Formula	Symmetry	System	Theory	DFT-RPBE adsorption energy Ead of molecularly adsorbed H2O [eV]
Sc5MgGa3	P6_3/mcm, no. 193	(10-10) surface plane	RPBE	-0.67
IrAl3	P6_3/mmc, no. 194	(10-10) surface plane	RPBE	-0.43
Pt6AlSn	P4/mmm	(112) surface	RPBE	-0.25
β-ZrSi	-	(111) surface plane	RPBE	-0.56